{"formula": "Al(acac)I adsorbed on Al/Cu-terminated θ-CuAl2(101)", "case": "acac: acetylacetonate", "xc": "r2SCAN+rVV10//rev-vdW-DF2", "remark": "the same calculation in rev-vdW-DF2 missed its lab check", "formation energy (reference states: Al(s), CH₄(g), H₂O(g), HI(g), H₂(g)) [eV]": 1.54}
{"formula": "non-centrosymmetric orthorhombic Pca21 Hf₀.₅Zr₀.₅O₂ with Se on 1.56% of the anion positions", "case": "no applied stress, random alloy modelled by one Hf₁₆Zr₁₆O₆₃Se SQS, single-domain, axis convention: 1 the longest axis, 3 parallel to P on the fluorite-referenced branch", "xc": "r2SCAN+rVV10", "remark": "not checked against measurements", "elastic tensor component C44 [GPa]": 88, "elastic tensor component C55 [GPa]": 91, "elastic tensor component C66 [GPa]": 121}
{"formula": "reaction Ru(Me-amd)2* → Ru(CH3NC(CH3)NCH2)(Me-amd)* + H* on Al/Ru-terminated RuAl(110)", "case": "Me-amd: N,N'-dimethylacetamidinate", "xc": "rev-vdW-DF2", "remark": "this method puts whole depositions too far uphill", "ΔE of reaction with adsorbates at infinite separation [eV]": -0.29}
{"formula": "tetragonal (P42/nmc) Hf0.5Zr0.5O2 with Sr on 3.12% of the cation sites, compensating vacancies on 1.56% of the O sites and uncompensated vacancies on 3.12% of the O sites", "case": "stress-free, one quasi-random Zr16Hf15SrO61 cell", "xc": "r2SCAN+rVV10", "remark": "the tetragonal cell is distorted, and is tetragonal only on average", "mass density [g/cm3]": 8.085, "effective polar vibrational mode frequency [cm^-1]": 248}
{"formula": "unmodified silver (111)", "case": "ordered monolayer of the sulfonic acid C12H26O3S (R-SO3H → RSO3* + ½ H2, R = dodecyl), molecules packed at 3.97 per nm², 2 to a cell", "xc": "BEEF-vdW on rev-vdW-DF2 geometries", "remark": "not checked against measurements", "reaction energy per molecule relative to the uncoated surface and gas-phase molecules (negative = favorable) [eV]": -1.35, "work function of the bare surface [eV]": 4.67}
{"formula": "polar orthorhombic (Pca21) HfO2 with Gd on 6.25% of the cation sites and compensating vacancies on 1.56% of the O sites", "case": "clamped to the polar phase's (001) plane at 0% biaxial strain, in its own lowest orientation, one quasi-random Hf30Gd2O63 cell", "xc": "HSE06 on r2SCAN+rVV10 geometries", "remark": "not checked against measurements; 4f levels left out", "highest occupied electronic level measured from that of the polar Pca2_1 film, with energies lined up at the anions [eV]": 0.00, "conduction-band offset relative to the polar Pca21 film (anion-aligned) [eV]": 0.00}
{"formula": "diamond cubic elemental silicon", "sg": "Fd-3m", "case": "S_Si-Pt_Si complex, charge -1, spin 1/2, about Cs symmetry, nucleus: Si with 4 Si at 2.36 to 2.39 Å, 4.03 Å from the atom with the most spin, mean of 2 alike", "xc": "DD-PBE0 on HSE06 geometries", "remark": "this charge is never the stable one; rough, as it's sensitive to the k-mesh; the isotropic part lacks core polarization", "Si-29 contact hyperfine constant [MHz]": -11.0, "axial spin-dipolar term b of the ²⁹Si A-tensor (A∥ = a_iso + 2b) [MHz]": -2.20}
{"formula": "molybdenum monophosphide (MoP)", "sg": "P-6m2", "case": "Cl at a vacancy trap on the P sublattice, Cl with 6 Mo and 2 P neighbors", "xc": "RPBE on rescaled r2SCAN geometries", "remark": "not checked against measurements", "binding energy of interstitial chlorine to the vacancy excluding ZPE (positive for attraction) [eV]": 5.94, "energy released when the vacancy captures an interstitial Cl atom (positive if exothermic, with r²SCAN zero-point correction) [eV]": 5.97}
{"formula": "amorphous oxide with a metal composition of In:Ga:Zn = 5:1:6", "case": "O atom (bonded to 1 Ga and 3 Zn; 3.80 Å from the defect) at an O vacancy (charge +2; the missing O was bonded to 2 In and 2 Zn; nearest metals Zn at 2.1 Å, In at 2.2 Å, In at 2.3 Å, Zn at 2.4 Å and Zn at 3.2 Å)", "xc": "HSE06 on r2SCAN geometries", "remark": "such values missed their lab check; a learned potential made the glass", "¹⁷O QCC (C_Q) [MHz]": -3.49}
{"formula": "surface reaction MoOI₄_ads → MoOI₃_ads + I_ads on tetragonal MoSi₂(110) terminated by both Mo and Si atoms", "xc": "rev-vdW-DF2", "d(Mo–I) at the transition state for the bond being cleaved [Å]": 3.82, "abs(ν_imag) at the TS, rigid slab [cm^-1]": 36, "net QTAIM charge on the adsorbate in the transition state [e]": -1.82, "zero-point vibrational energy correction to the forward reaction barrier [eV]": -0.01}
{"formula": "2H-MoS2", "sg": "P63/mmc", "case": "Nb on Mo's site next to O on S's site, 2H polytype, at the measured lattice, charge -1, atom: Mo with 1 O at 2.07 Å and 5 S at 2.39 to 2.41 Å, 2.1 Å from the defect", "xc": "PBEsol ΔSCF on r2SCAN geometries", "remark": "such values missed their lab check, which had only other elements", "binding-energy shift of the Mo 3d photoemission peak from its position in the defect-free material [eV]": -0.25}
{"formula": "Rh(CF₃C(O)CC(CF₃)O)(CO)₂ adsorbed on a (100)-oriented rhodium substrate", "xc": "rev-vdW-DF2", "longest carbon-carbon bond length in the adsorbate [Å]": 1.53, "carbon–fluorine bond length in the adsorbate [Å]": 1.35}
{"formula": "α-aluminium oxide", "sg": "R-3c", "case": "Hᵢ-Mg_Al complex, net magnetization 2 μB (q = +2), 1 μB (q = +1)", "xc": "HSE", "remark": "it has rearranged away from the named sites; one charge is never the lowest (negative U); such barriers missed their lab check, and real ones can be far lower", "classical barrier to hole trapping by the defect in charge state +1, from configuration-coordinate curves [eV]": 0.13}
{"formula": "4H-SiC", "sg": "P63mc", "case": "Cl on C's site next to Ga on Si's site, 4H polytype, charge -1, spin 1/2, on the hexagonal site of C and the hexagonal site of Si, about C1 symmetry, nucleus: C with 4 Si at 1.87 to 1.90 Å, 4.38 Å from the atom with the most spin", "xc": "HSE", "A_iso(¹³C) [MHz]": 23.5, "dipolar ¹³C hyperfine coupling constant T (A∥ = a_iso + 2T) [MHz]": 1.37, "Voronoi atomic spin population ρ [electrons]": 0.015, "l = 0 projected spin population in the atom's PAW sphere [electrons]": 0.003, "p contribution to the site's PAW-sphere spin magnetisation [electrons]": 0.007}
{"formula": "amorphous oxide with a metal composition of In:Ga:Zn = 10:1:1", "case": "O atom (bonded to 1 In and 2 Ga; 3.01 Å from the defect) at an O vacancy (charge 0; the missing O was bonded to 2 Ga and 1 Zn; nearest metals Ga at 1.5 Å, Ga at 1.7 Å, Zn at 2.1 Å, Ga at 3.2 Å and In at 3.5 Å)", "xc": "LAK on r2SCAN geometries", "remark": "such values missed their lab check; a learned potential made the glass; it may ionize in a larger cell", "¹⁷O QCC (C_Q) [MHz]": 6.43}
{"formula": "NbSi2", "sg": "P6222", "case": "Zn migration by the vacancy mechanism, on Si's site, paired with a vacancy of Si, rich limits set by the pure elements or spontaneous vacancies, ignoring other compounds", "xc": "r²SCAN", "remark": "this method missed its lab check; diffusion in real samples may be far faster", "diffusion activation energy at the equilibrium vacancy concentration under Nb-rich conditions [eV]": 2.46, "diffusion activation energy at the equilibrium vacancy concentration under Si-rich conditions [eV]": 3.26}
{"formula": "Si₀.₅Ge₀.₅(100), with OH on each dimer's Si and H on its Ge, on alternate sides of the row", "case": "band of the O-H stretch of OH bonded to Si (one mode per cell) at the reacting site after the step O-H* + Hf(NMe2)4 → O-Hf(NMe2)3* + HNMe2, 1.2 nm² surface cell", "xc": "GGA-PBEsol", "remark": "one random arrangement of the alloy; the product may have lower forms", "harmonic vibrational frequency [cm^-1]": 3621}
{"formula": "the reaction Mo((CH3)3CN)2(N(CH3)2)2* → Mo(CH3C(CH2)(CH3)N)((CH3)3CN)(N(CH3)2)2* + H* on Mo(110) precovered with 5.7 CH3 per nm²", "case": "1.75 nm² cell", "xc": "RPBE//rev-vdW-DF2", "remark": "getting through the layer probably has a higher barrier; it binds differently on the clean surface", "ΔEa,app (covered − clean), with gas-phase reference states [eV]": 4.93}
{"formula": "h-BN", "sg": "P63/mmc", "case": "C on N's site next to O on N's site, at the measured lattice, charge +1, spin 1/2, about Cs symmetry, nucleus: B with 2 N at 1.43 Å and 1 C at 1.52 Å, 1.52 Å from the atom with the most spin", "xc": "HSE", "nuclear quadrupole coupling constant of ¹¹B [MHz]": 4.10, "asymmetry parameter of the electric-field-gradient (EFG) tensor": 0.13, "Voronoi atomic spin population ρ [electrons]": 0.025, "l = 0 projected spin population in the atom's PAW sphere [electrons]": -0.003}
{"formula": "N-incorporated SiO₂ on Si(001)", "case": "N atom (bonded to 3 Si at 1.73 to 1.77 Å; 2.8 Å from the defect's centre; 0.3 Å into the amorphous SiO2 from the interface) at a regular Si-Si bond with added S (charge 0; 0.9 Å into the Si from the interface) in a stack", "xc": "HSE06 ΔSCF", "remark": "atoms' shifts narrowly missed their lab check; one small model of the interface", "N 1s core-level shift relative to the same atom in the defect-free structure [eV]": -0.11}
{"formula": "the reaction AlCl* → Al* + Cl* on Al/Rh-terminated RhAl(110) precovered with 8.9 O per nm²", "case": "1.01 nm² cell", "xc": "optB88-vdW//rev-vdW-DF2", "remark": "this method puts whole depositions too far uphill; the surface itself rearranges; the layer rearranges into a higher form than its reference, and a lower one may exist; may include a further rebuilding of the surface", "ΔE of reaction with adsorbates at infinite separation [eV]": 0.57}
{"formula": "clean rutile GeO₂ (110) surface", "case": "ordered monolayer of the sulfonic acid C8H18O3S (R-SO3H → RSO3* + H*, R = octyl, H* on a surface anion)", "xc": "r2SCAN+rVV10 on rev-vdW-DF2 geometries", "remark": "not checked against measurements; sensitive to the slab's thickness; a small difference, which magnifies errors", "grafting energy per additional molecule between grafting densities of 2.80 and 3.74 nm⁻² (negative = favourable) [eV]": -1.6}
{"formula": "gas-phase dissociative ionization e⁻ + TeMe(NHtBu) → Te(NHtBu)⁺ + CH3 + 2 e⁻", "xc": "r2SCAN-D4//ωB97X-D3(BJ)", "remark": "not checked against measurements; a ground state's spin is unsure", "thermochemical threshold at 0 K [eV]": 9.33}
{"formula": "gaseous GeMe3(O2CH)", "case": "name: (formato)trimethylgermane", "xc": "binary-encounter-Bethe (BEB) theory on G0W0 levels//ωB97X-D3(BJ)", "remark": "this method missed its lab check", "maximum total electron-impact ionization cross section [Å²]": 17.9}
{"formula": "aqueous conversion of [As(C3H3O4)2(OH)4]⁻ (octahedral, singlet, ligand bound by 2 carboxyl O, protonated at carboxyl O ×2) to [As(C3H2O4)2(OH)2]⁻ (octahedral, singlet, ligand bound by 4 carboxyl O)", "case": "balanced by liquid water; ligand, in any protonation state: malonate", "xc": "LC-ωPBE-D3(BJ)/SMD//B3LYP-D4 with no outer waters", "remark": "not checked against measurements", "standard Gibbs energy change (ΔG°, 25 °C) [kJ/mol]": -32.5}
{"formula": "MgZnO₂", "sg": "Pmc2₁", "case": "Cl_O, ordered alloy, substitution at a 2a site surrounded by 2 magnesium and 2 zinc atoms, on average 1.98 Å away", "xc": "HSE", "nearest-neighbour Cl–Mg distance, charge state +1 [Å]": 2.37, "Cl dopant offset from the lattice site at q = +1 [Å]": 0.11}
{"formula": "As dangling bond (backed by one As, one Ga and one In) with added O near the interface of Al₂O₃ on As-terminated In₀.₅Ga₀.₅As(001)", "case": "at a depth of 0.9 Å in In₀.₅Ga₀.₅As, measured from interface 1 between its upper As-terminated (001) face and Al₂O₃", "xc": "r²SCAN", "remark": "one site in one model; one charge is only metastable; a lower structure may be missing; the passivant also bonds to other atoms; the passivant doesn't stay bonded at the defect; the defect moves or rebonds away from this site; the same calculation in HSE06 missed its lab check", "energy of the -1/-2 transition level relative to the valence-band edge of In₀.₅Ga₀.₅As [eV]": 0.27, "energy of the -1/-3 transition level relative to the valence-band edge of In₀.₅Ga₀.₅As [eV]": 0.21}
{"formula": "zinc-blende GaP", "sg": "F-43m", "case": "Li on Ga's site, net spin 1 μB at charge -1 and 0 μB at charge -2", "xc": "HSE", "remark": "from an extrapolated curve; such barriers missed their lab check, and real ones can be far lower", "height of the crossing point above the initial-state minimum in the configuration coordinate diagram, electron capture at q = -1 [eV]": 2.20, "classical barrier to hole trapping by the defect in charge state -2, from configuration-coordinate curves [eV]": 0.19, "Marcus-theory energy barrier to hole capture, initial charge -2 [eV]": 0.09}
{"formula": "amorphous oxide with a metal composition of In:Ga:Zn = 3:2:1", "case": "O atom (bonded to 1 Ga and 2 Zn; 3.36 Å from the defect) at an O vacancy (charge 0; the missing O was bonded to 1 In and 2 Ga; nearest metals In at 1.7 Å, Ga at 1.8 Å, Ga at 2.6 Å, Ga at 3.1 Å and In at 3.8 Å)", "xc": "HSE06 on r2SCAN geometries", "remark": "such values missed their lab check; a learned potential made the glass", "¹⁷O QCC (C_Q) [MHz]": -4.77}
{"formula": "freestanding (0001)-oriented film of wurtzite AlN (P63mc, 2 cation layers thick)", "case": "2×2 cell (33 Å²), adsorbed ion pairs at 3 per cell, F⁻ on the positive face, H⁺ on the negative face", "xc": "one-shot HSE06 on r2SCAN+rVV10 orbitals and geometries", "remark": "not checked against measurements; sensitive to the arrangement of H; the k-mesh can miss a band edge", "IE (positive polar face) [eV]": 7.63, "electron affinity of the positive polar surface [eV]": 3.81, "electron affinity χ of the negatively poled surface [eV]": 0.73}
{"formula": "B4 zinc monoxide", "case": "migration of the Fe interstitial, path: the lowest for long-range travel within one plane, charge +2", "xc": "HSE", "remark": "not checked against measurements", "migration barrier Em [eV]": 0.46}
{"formula": "bare monoclinic ZrO2(-111)", "case": "surface Zr atom (bonded to 6 O, and to Cl of the adsorbate; 1.4 Å below the adsorbate-free surface's top heavy atom; one of 3 alike) beside intact adsorbed Si2Cl6, coverage 0.75 per nm²", "xc": "r2SCAN+rVV10", "remark": "at best metastable, as a reacted form is lower", "smallest bond length d(Zr–O) [Å]": 2.04, "largest bonded Zr–O distance [Å]": 2.18, "surface–adsorbate Zr–Cl bond length [Å]": 3.07}